{"compound": "Zn3Ta2O8", "space_group": "C2/c", "method": "r2SCAN", "D_calc [g/cm^3]": 7.16, "signed distance to the hull of all other phases (positive above) [meV atom⁻¹]": -1, "atomization energy per atom [eV/atom]": 5.75}